First-principles data

Compound  Symmetry  Case  Method  Remark  Result
(100)-oriented monoclinic CaLa2Ru surface  C2/m  18.8 Å thin film  rev-vdW-DF2  doubtful: it includes the strain energy of another functional's geometry  surface energy per unit area 0.53 J/m²
(11-20)-oriented rhombohedral CoFe2Ni surface  R3m  3.7 Å thin film  HISS  -  WF 3.92 eV
monoclinic BiIO3Te  P21/c  Pb_Bi, 1-in-4 replacement  rVV10  -  total magnetic moment per cell 1 μ_B; highest spin moment of any atom 0.249 μ_B
(001)-oriented orthorhombic AuLaPd2 surface  Pmma  6.8 Å thin film  vdW-DF  -  near-Fermi-level density of states (DOS, window half-width ≈ 0.2 eV) 0.562 states/eV per atom
(110)-oriented cubic Mn2SiTa surface  Fm-3m  4.1 Å thin film  GGA-PBEsol  -  net magnetic moment μ 0.70 μ_B/atom
PdPbF6  R-3m  (11-20) surface, 7.3 Å film  PET-MAD-S 1.6 (machine-learned potential)  -  surface energy per unit area 0.24 J/m²
tetragonal AgCo4Ni3  P-4m2  neutral Vac_Co (site 1 of 3), periodic cell with 32 atoms  r²SCAN  -  near-Fermi-level density of states (DOS, window half-width ≈ 0.4 eV) 0.955 states/eV per atom; spin polarisation near the Fermi level -70.79 %; total magnetic moment per cell 35.89 μ_B; highest spin moment of any atom 2.061 μ_B
(311)-oriented L12 Al3Yb surface  -  7.6 Å thin film  HSE06  -  WF 3.45 eV